crystal	system	theory	remark	result
nonpolar o-phase (Pbcn) Hf$_{0.5}$Zr$_{0.5}$O$_2$ (111) film with 3 layers of metal ions and vacuum on both sides	pristine surface, alternating planes of hafnium and zirconium, indexed using lattice parameters 4.9, 5.7 and 5.2 Å	one-shot HSE06 on r²SCAN+rVV10 orbitals and geometries	not checked against measurements; it may have no barrier to the lower form; only metastable	surface energy (mean of both faces) 1.3 J/m²; energy relative to the bulk monoclinic (P21/c) phase 725.1 meV per cation
the reaction BO* → B* + O* on Si-terminated tetragonal MoSi2(112)	-	rev-vdW-DF2	this method missed its lab check; a lower path, on which other bonds change too, may exist	activation barrier from the adsorbed reactant 1.68 eV